Computed values

* K₃Cl₂Br (#139), +1% uniaxial deformation along [110]: DFT (PBEsol) average Poisson strain -0.119 %
* sodium bismuthate (#161): DFT (PBEsol) ΔHf -1.1 eV per atom
* Cd₄SSeTe₂ (#6), 1 GPa: DFT (PBE) volume 31 Å³ per atom
* Al₄P₂AsSb (#25), 8 GPa: DFT (LDA) theoretical Eg (direct) 0.476 eV
* GeSi₃O₈ (#42): DFT (r2SCAN) largest Si–ligand distance in the first coordination shell 1.613 Å
* W₂ReO₉ (#164): DFT (PBE) (remark: doubtful: it includes the strain energy of another functional's geometry) ΔHf -2.0 eV per atom
* SrCaHfZrO₆ (#216): DFT (PBE) volume 14 Å³ per atom
* MnFeCoNi (#99): PET-OMat-S (machine-learned potential) min. optical phonon freq. at Γ (imag. as negative) 152.7 1/cm